First-principles data

Formula; Symmetry; Method; Second-order elastic constant C44 [GPa]; ν_VRH; Longitudinal sound velocity vl (polycrystalline) [km s⁻¹]; Isotropic aggregate VS [km s⁻¹]; Debye temperature from elastic constants [K]
Cs4CdSc2Cl12; R-3m; PET-OMAD-S (machine-learned potential); 7.70; 0.270; 2.943; 1.653; 178.5